Computed values

DFT-PBEsol run on Sn8C4AsPSe2 in Imm2 finished: density of states within about 0.4 eV of the Fermi level = 0.252 states/eV per atom, energy of mixing from Sn4C2AsSe and Sn4C2PSe in the P-6m2 structure = 2.957 meV/atom
DFT-r2SCAN run on KRuTeO6(11-20) in P312, 5.2 Å film (remark: not the ground state) finished: ionization potential = 5.38 eV
DFT-PBEsol run on Sc2AgAuSn2S8 in Imm2 finished: bulk modulus = 78 GPa
PBE0 run on ferroelectric lithium metaniobate in R3c, Au_Li center, 1 in 8 finished: calculated widest gap near the Fermi level = 4.402 eV, calculated gap between filled and empty levels = 4.402 eV [experimental value: undoped LiNbO3 (R3c): optical gap 3.79 eV]
DFT-PBEsol run on GdNiGa4 in P21/m finished: lattice constant a = 4.068 Å, lattice constant b = 6.462 Å, lattice constant c = 7.856 Å
DFT-r2SCAN run on CsKZnSn in P21/m, Rb_Cs center, 1 in 8 finished: calculated widest gap near the Fermi level = 0.216 eV, calculated gap between filled and empty levels = 0.216 eV
HSE12s run on Sc4RhGa3, (110)-oriented film, about 9 Å thick, with Sn for the outermost Ga finished: calculated band gap = 0.00 eV
rVV10 run on ordered Hf0.75Zr0.25S1.5Se0.5 in P3m1, V_Hf⁰ center (site 2 of 3), 48-atom cell, from the pure elements finished: defect formation energy = 7.04 eV
MACE-MPA-0 (machine-learned potential) run on MnNi4Si5Ge in Cm finished: energy of formation = -0.24 eV per atom
DFT-HSE06 run on Li2CaBr4(110) in C2/m, 12.1 Å film finished: ionization potential = 7.82 eV
r²SCAN-L run on W2Mo7Pt3 in Pm, Pt_W⁰ center, 24-atom cell finished: density of states within about 0.4 eV of the Fermi level = 0.784 states/eV per atom
DFT-r2SCAN run on Ti3C2N(010) in Immm, 10.6 Å film finished: surface energy = 1.61 J/m²